DFT results

formula & system & theory & remark & d(O–Si) [Å] & d(O–Si_ads) [Å] \\
\hline
dried amorphous SiO2 surface with strained, exposed Si and a free OH density of 1.4 nm⁻² & surface O atom (bonded to Si, and to Si of the adsorbate; level with the adsorbate-free surface's top heavy atom) beside reacted SiHCl3 (split into Cl3Si (on O) and H (on Si)), at a coverage of 0.69/nm² & r2SCAN+rVV10 & one small patch, and a learned potential made the glass; the surface is metastable, as it has a lower form; other products may be lower & 1.63 & 1.60 \\